DFT results

According to PBE+D3, an atomically thin sheet of InSe (two layers, turned 180°, Se over In) has an electron affinity (EA) of 4.57 eV.